First-principles data

Q: What does DFT-LDA give for NiCoFe₅Mn (Immm)?
A: The density of states N(E) averaged over approximately EF ± 0.2 eV is 1.283 states/eV per atom, the spin polarization P close to the Fermi level is -1.97 % and the max. atomic spin moment ms is 2.378 μ_B.

Q: What does EV93 give for SnAlAuSe₄ (I4̄)?
A: The median of the optical transition energies is 4.475 eV.